First-principles data

Compound & Space group & System & Theory & Remark & DOS within ~0.4 eV of E$_{F}$ [states/eV per atom] \\
\hline
Co$_{3}$NiSi$_{8}$ & Pm-3m & neutral Ni-on-Si antisite defect, cell size N$_{atoms}$ = 24 & r2SCAN & - & 0.371 \\
Ba$_{5}$Al$_{9}$ & R-3m & - & LAK & - & 0.411 \\
BaSn$_{5}$ & P6/mmm & - & rVV10 & doubtful & 0.440 \\
Si$_{6}$C$_{5}$Ge & P1 & neutral C vacancy (site 1 of 5), cell size N$_{atoms}$ = 24 & PBEsol & - & 0.088 \\